{"formula": "clean W(110)", "case": "WCl5 adsorbed on a full inhibitor layer of aniline (bound by aniline → C6H6N* + ½ H2; 2.7 per nm²), less one molecule per cell,, 1.48 nm² cell, gas at 10 Pa", "xc": "transition-state theory on rev-vdW-DF2//r2SCAN+rVV10", "remark": "not checked against measurements; with estimated vibrations", "log10 of the equilibrium fractional coverage by the intact molecule at 400 °C, ignoring reactions": 0.0}
{"formula": "amorphous HfO2 with 6.7 OH per nm²", "case": "tetrakis(ethylmethylamido)hafnium adsorbed on a full inhibitor layer of ethanol (bound by EtOH + OH* → C2H5O* + H2O; 5.9 per nm²), 1.19 nm² cell, gas at 10 Pa", "xc": "transition-state theory on optB88-vdW//r2SCAN+rVV10", "remark": "not checked against measurements; crowded by its periodic images; one patch of a glass that a learned potential made; with estimated vibrations", "log10 of the equilibrium fractional coverage by the intact molecule at 250 °C, ignoring reactions": -5.0}